Calculated properties

## amorphous In-Ga-Zn oxide (In:Ga:Zn = 4:2:3), O atom (neighbours Ga at 1.90 Å (which has 3 O), In at 2.07 Å (5 O), In at 2.33 Å (6 O), In at 2.40 Å (5 O); 2.42 Å from the defect) at an O vacancy (charge 0; the missing O was bonded to 2 In and 1 Ga; nearest metals Ga at 1.6 Å, In at 1.8 Å, In at 1.9 Å, In at 3.1 Å and Ga at 3.3 Å)
r²SCAN results
remark: such values missed their lab check; a learned potential made the glass
C_Q(¹⁷O): 3.86 MHz
electric field gradient asymmetry parameter: 0.83

## amorphous In-Ga oxide (In:Ga = 2:1), O atom (bonded to 1 In and 2 Ga at 1.84 to 2.18 Å), defect-free, quenched sample 1
LAK on r²SCAN geometries results
remark: such values missed their lab check; a learned potential made the glass
C_Q(¹⁷O): 3.61 MHz

## amorphous InGaZnO4 of low density (5.53 g/cm³), O atom (bonded to 3 In and 1 Ga; 3.15 Å from the defect) at an O vacancy holding two H (charge +2; as one H on metal and a hydroxyl; the missing O was bonded to 2 In and 1 Zn; nearest metals In at 2.1 Å, In at 2.1 Å, Zn at 2.6 Å, Zn at 3.6 Å and Zn at 3.6 Å)
LAK on r²SCAN geometries results
remark: such values missed their lab check; a learned potential made the glass
C_Q(¹⁷O): -2.49 MHz

## amorphous In-Ga-Zn oxide (In:Ga:Zn = 5:1:3), O atom (bonded to 2 In and 2 Zn at 1.93 to 2.51 Å), defect-free, quenched sample 2
HSE06 on r²SCAN geometries results
remark: such values missed their lab check; a learned potential made the glass
C_Q(¹⁷O): 2.74 MHz